Simulation summary

Compound & Symmetry & Functional & Result \\
\hline
CuIn$_{4}$AlSe$_{8}$ & P$\bar{4}$2m & r2SCAN meta-GGA & frequency of the lowest Γ-point optical mode (negative values denote imaginary frequencies) 42.85 1/cm; mean phonon thermal conductivity κ$_{ph}$ at a temperature of 300 K 3.439 W/(m·K); κ$_{L}$ (⊥ c, 300 K) 3.620 W/(m·K); lattice thermal conductivity κ$_{L}$ along c at 300 K 3.076 W/(m·K); average lattice thermal conductivity of the isotopically pure crystal at 300 K 3.472 W/(m·K) \\
Cu2AuSn2 & P3m1 & DFT (PBEsol) & frequency of the lowest Γ-point optical mode (negative values denote imaginary frequencies) 41.98 1/cm \\